Within OFR2, PtMo$_2$Ti$_3$ [Cmmm] (remark: doubtful: it includes the strain energy of another functional's geometry) is found to have a formation energy of -0.46 eV per atom.

Within MACE-MPA-0 (machine-learned potential), phosphorus incorporated on the carbon sublattice (P$_{C}$) (next to 2 Mo, 1 Ti and 3 Zr) in MoTiZr$_2$C$_4$ [P-1] (1 out of 16) is found to have a substitution energy of 0.01 eV.

Within r2SCAN+rVV10, a neutral bismuth self-interstitial (Bi$_{i}$) in Bi$_3$Zn$_2$Ca$_2$ [P-1] (28 atoms per supercell) is found to have a density of states within about 0.4 eV of the Fermi level of 0.213 states/eV per atom.

The (10-10) surface of Sc3ZnGa3Ge2 [P-62m] (11.8 Å film) was studied in PBEsol, where its calculated band gap equals 0.00 eV.

A neutral strontium monovacancy (V$_{Sr}$) in In$_6$Mg$_2$Sr [Immm] (36 atoms per supercell) was studied in r2SCAN+D3(BJ), where its density of states within about 0.4 eV of the Fermi level equals 0.345 states/eV per atom.

In substituting for Si in Ta2Si [I4/mcm] (1 in 8) was studied in r²SCAN, where its density of states within about 0.4 eV of the Fermi level equals 0.555 states/eV per atom.

Within HISS+SOC, the ordered In$_{0.75}$Al$_{0.25}$As$_{0.5}$Sb$_{0.5}$ (11-20) surface [P3m1] (film 10.9 angstroms in thickness) is found to have an ionization potential of 5.16 eV.

Within r²SCAN, a neutral Zr-on-Al antisite in Zr3CoPtNiAl3 [P3] (27-atom cell, from the pure elements) is found to have a formation energy of 1.71 eV.

the In$_2$RhIr (110) surface [Fm-3m] (film 4.5 angstroms in thickness) was studied in r²SCAN, where its work function equals 4.66 eV.

Pt$_{12}$RhIr$_2$ [I4/m] was studied in PET-OMat-S (machine-learned potential), where its bulk modulus equals 245 GPa.

Within PBEsol, a neutral manganese monovacancy (V$_{Mn}$) in double perovskite NiMnSc$_2$O$_6$ (40-atom cell, chemical potentials of the pure elements) (remark: not the ground state) is found to have a formation energy of 4.75 eV.

the PdZrSb (001) surface [Pnma] (film 15.8 angstroms in thickness) was studied in HISS, where its work function equals 3.71 eV.

A neutral rhodium-on-nickel antisite (Rh$_{Ni}$) in Sn$_2$RhNiLa [P4/nmm] (30-atom cell, chemical potentials of the pure elements) was studied in MACE-MPA-0 (machine-learned potential), where its formation energy equals -0.41 eV.

Within PET-MAD-S 1.6 (machine-learned potential), a neutral silicon monovacancy (V$_{Si}$) (site 5 of 8) in ordered Si$_{0.5}$Ge$_{0.5}$ [R3m] (48-atom supercell, Si-rich conditions) is found to have a formation energy of 3.07 eV.

Within HSE06, RhVAs [Pnma] is found to have a calculated band gap of 0.00 eV.

Within r²SCAN, ordered CdSe$_{0.125}$Te$_{0.875}$ [Pmm2] is found to have a formation energy of -0.58 eV per atom.